First-principles data

TiHfAs (#139) was studied in HSE06, where its near-Fermi-level density of states (DOS, window half-width ≈ 0.4 eV) equals 0.406 states/eV per atom.
the NbTaGe (001) surface (#62) (thickness t = 12.7 Å) was studied in HSE06 (remark: doubtful: it includes the strain energy of another functional's geometry), where its surface energy per unit area equals 2.44 J/m2.
LiBS2 (I-42d) was studied in r2SCAN, where its electron effective mass m* equals 0.42 m₀.
Within r2SCAN, the W2Ti2C3 (010) surface (#12) (thickness t = 7.6 Å) is found to have a work function φ of 3.65 eV.
sinoite (Si2N2O) was studied in B3LYP, where its theoretical bandgap equals 6.94 eV.
the Cu2Au5 (001) surface (#15) (thickness t = 7.3 Å) was studied in PBEsol (remark: doubtful: the cells may differ in a second way, such as a distortion that only some of them made, so their differences needn't come from the stated change), where its surface energy per unit area equals 1.23 J/m2.
CoSBr (#12) was studied in LDA (remark: doubtful: it includes the strain energy of another functional's geometry), where its E_f equals -0.65 eV atom⁻¹.
The (100) surface of Ac4CoCl5 (Immm) (8.0 Å film) was studied in PBEsol, where its work function φ equals 2.82 eV.
Within MS-PBEl, a neutral As vacancy (site 4 of 6) in B8PAs6Sb (Cm) (32-atom cell, from the pure elements) (remark: doubtful: it includes the strain energy of another functional's geometry) is found to have a defect formation enthalpy ΔHf of 5.65 eV.
GaCsSe2 (#15) was studied in PET-MAD-S 1.6 (machine-learned potential), where its compression modulus equals 14 GPa.
Within PBEsol, a palladium atom occupying a copper lattice site in GaCu2Pt5 (#55) (1/8 substitution) is found to have an energy of substitution of 0.22 eV.
Within r2SCAN, SnGaIr2Ba (#129) is found to have a near-Fermi-level density of states (DOS, window half-width ≈ 0.2 eV) of 0.407 states/eV per atom.
Within LDA, a tin atom occupying an aluminum lattice site (site 4 of 4) in Al5Mn (#11) (1/30 substitution) is found to have a near-Fermi-level density of states (DOS, window half-width ≈ 0.4 eV) of 0.525 states/eV per atom.
A neutral Mg vacancy (site 1 of 2) in Mg2GeO4 (R-3) (42-atom cell, from the pure elements) was studied in LDA (remark: doubtful: it includes the strain energy of another functional's geometry), where its defect formation enthalpy ΔHf equals 10.08 eV.
BaPbHf2O6 (Amm2) was studied in HSE06, where its theoretical widest DOS gap near the Fermi level EF equals 5.074 eV and its theoretical HOMO-LUMO gap equals 5.074 eV.
CdZn2STe2 (P3m1) was studied in SevenNet-0 (machine-learned potential), where its E_f equals -0.55 eV atom⁻¹.
A manganese atom occupying an iron lattice site in IrFe3Sc2 (#166) (1/12 substitution) was studied in PBEsol, where its energy of substitution equals 0.15 eV.
Within WC, the SnPb4S5 (100) surface (#12) (thickness t = 12.0 Å) is found to have a CBM depth below vacuum of 3.66 eV.
Within optB86b-vdW, a tin atom occupying an aluminum lattice site in BiAlLa6 (#123) (1/4 substitution) is found to have a near-Fermi-level density of states (DOS, window half-width ≈ 0.4 eV) of 1.264 states/eV per atom.
A neutral vacant tantalum site (site 1 of 2) in Ta2ScLuO8 (#5) (24-atom supercell, referenced to the pure elements) was studied in MACE-MPA-0 (machine-learned potential), where its defect formation enthalpy ΔHf equals 13.81 eV.
Within r2SCAN, the (010) surface of MnFeGe (Pmmn) (7.5 Å film) is found to have a net magnetic moment μ of 2.12 μB/atom.
Within PBEsol, a neutral gold antisite on the tin site in SnAuAg (#216) (24-atom supercell, referenced to the pure elements) is found to have a defect formation enthalpy ΔHf of 1.10 eV.
Within r2SCAN, ZnAg5Sb (#123) is found to have a c33 of 99.33 GPa, a c44 of 36.59 GPa and a ν (Hill average) of 0.396.
Within r2SCAN+SOC, the Mo2TaCN2 (11-20) surface (#187) (thickness t = 4.3 Å) is found to have a theoretical bandgap of 0.00 eV.
A neutral Si vacancy in Ba2CuGeSi2 (Fmmm) (24-atom cell) was studied in PBEsol, where its near-Fermi-level density of states (DOS, window half-width ≈ 0.4 eV) equals 0.477 states/eV per atom.
Within HSE06, the (11-20) surface of PdCo2NiGe2 (P3m1) (8.0 Å film) (remark: doubtful: it includes the strain energy of another functional's geometry) is found to have a surface energy per unit area of 0.93 J/m2.
Within PBEsol, a tantalum atom occupying an iron lattice site in rhombohedral FeBiO3 (#161) (1/6 substitution) (remark: doubtful: the cell isn't fully relaxed) is found to have an energy of substitution of -3.75 eV.
the AlInO3 (100) surface (#62) (thickness t = 10.5 Å) was studied in rSCAN, where its theoretical bandgap equals 2.40 eV.
Within r2SCAN+D3(BJ)-ATM, neutral interstitial platinum in Ag3Pt3Te8 (#166) (28-atom supercell, referenced to the pure elements) is found to have a defect formation enthalpy ΔHf of -0.29 eV.
An iodine atom occupying a selenium lattice site in a sheet of VSe2 (12.5% I doping) was studied in WC, where its net spin magnetic moment per cell equals 2.998 μ_B and its maximum local spin moment equals 0.811 μ_B.
Within PBEsol, a cadmium atom occupying a tin lattice site in SnPd5Ge (#123) (1/4 substitution) is found to have a near-Fermi-level density of states (DOS, window half-width ≈ 0.4 eV) of 0.268 states/eV per atom.
A neutral Zn vacancy in Y2CoZn (P4/mmm) (32-atom cell) was studied in r2SCAN, where its near-Fermi-level density of states (DOS, window half-width ≈ 0.4 eV) equals 0.622 states/eV per atom, its spin polarization ratio near the Fermi energy equals 5.38 %, its net spin magnetic moment per cell equals 6.406 μ_B and its maximum local spin moment equals 1.552 μ_B.